Calculated properties

* NdGaO3 perovskite, Pnma, cell relaxed at zero pressure, pseudocubic frame with a ≤ b ≤ c: LDA (remark: the same calculation in PBEsol on the r2SCAN+rVV10 structure missed its lab check) high-frequency dielectric constant along a 4.72, bb component of the electronic dielectric tensor 4.86, c-axis electronic dielectric constant 4.86
* perovskite CaTiO3 with 3 Ca replaced by La and 3 Ti by Al in a supercell of 8 formula units, single stress-free SQS cell, P1, axes apc ≤ bpc ≤ cpc: PBEsol (remark: the same calculation in PBEsol on the r2SCAN+rVV10 structure missed its lab check) high-frequency dielectric constant along a 5.47, bb component of the electronic dielectric tensor 5.51, c-axis electronic dielectric constant 5.35
* SrCeO3 perovskite, Pnma, cell relaxed at zero pressure, pseudocubic frame with a ≤ b ≤ c: PBEsol on r2SCAN+rVV10 geometries (remark: this method missed its lab check) high-frequency dielectric constant along a 5.19, bb component of the electronic dielectric tensor 5.30, c-axis electronic dielectric constant 5.30
* rutile-type TiO2 with 2 substitutional Y on the Ti sublattice and 1 vacancy on the O sublattice per 8-formula-unit cell, lowest-energy configuration found, (110) film epitaxially strained to MoO2, space group P1, axes of the ideal rutile cell with a ≤ b: PBEsol on r2SCAN+rVV10 geometries (remark: this method missed its lab check; the rutile cell is partly reconstructed; functionals give different space groups; for one orientation of the dopants) high-frequency dielectric constant along a 4.90, bb component of the electronic dielectric tensor 5.03, c-axis electronic dielectric constant 5.59